With r²SCAN, we obtain for Sc6Be16Si7 (P-6) an atomic volume of 12.7 Å³ per atom.
With r²SCAN, we obtain for Pd3MnN (Pm-3m) (remark: the magnetic order is undecided) a largest site-resolved magnetic moment of 4.52 Bohr magnetons, a J_s of 0.00 T, an absolute value of the spin polarization at E_F of 0.0 % and a min(E_non-FM) − E_FM of -2 meV per magnetic atom.
With r²SCAN, we obtain for Ru2TaIn (Fm-3m) a bulk elastic modulus of 242 GPa.
With HSE06, we obtain for GePS (P2221) a calculated E_g^dir of 2.60 eV.
With r²SCAN, we obtain for W2TlO6 (Ima2) a formation energy from the elements of -2.07 eV/atom.
With r²SCAN, we obtain for Cs3PO4 (P21/m) a total magnetic moment per atom of 0.00 μ_B/atom.
With r²SCAN, we obtain for TiSiP2N6 (C2/c) a shear modulus of 160.8 GPa and a Young's modulus of elasticity of 395 GPa.
Calculations on PdAg2Br6 (C2/m) with HSE06 with spin-orbit coupling yield a calculated E_g of 0.54 eV.
Calculations on PtK2SbAs (P21) with r²SCAN yield a total magnetic moment per atom of 0.00 μ_B/atom.
With PBE, we obtain for Ga3Ti2Zr3 (P63/mcm) a formation energy from the elements of -0.52 eV/atom.
With r²SCAN+rVV10, we obtain for NiMgRb2Br6 (P-3m1) a total magnetic moment per atom of 0.00 μ_B/atom.
With r²SCAN, we obtain for VO2H (Pmn21) a mass per unit volume of 4.27 g/cm3, a decomposition energy ΔE_d (compound minus competing phases) of 12 meV per atom, an atomisation energy per atom of 5.23 eV/atom and a D(E_F) of 0.32 per eV per atom. As measured, VO2H (montroseite, Pnma) has a density of 4 g/cm³.
With r²SCAN, we obtain for CrWO4 (P2/c) a largest site-resolved magnetic moment of 2.66 Bohr magnetons, a J_s of 0.73 T, an absolute value of the spin polarization at E_F of 100 % and a min(E_non-FM) − E_FM of 23.4 meV per magnetic atom.
Calculations on NiFe6MnN2 (Fm-3m) with r²SCAN yield an atomic volume of 10.9 Å³ per atom.
Calculations on ZnSrSi (P63/mmc) with r²SCAN+rVV10 yield a shear modulus of 45 GPa and a Young's modulus of elasticity of 107 GPa.
Calculations on EuBrF (P4/nmm) with BEEF-vdW (remark: the magnetic order is undecided) yield a largest site-resolved magnetic moment of 6.80 Bohr magnetons, a J_s of 1.17 T and a min(E_non-FM) − E_FM of 0.0 meV per magnetic atom.